compound  space group  theory  result
NiAgB2Cl8  P-3m1  MGGAC  magnetic moment 0.08 μB per atom
La$_4$As$_2$SSe$_2$  C2/m, No. 12  HSE  calculated band gap 0.00 eV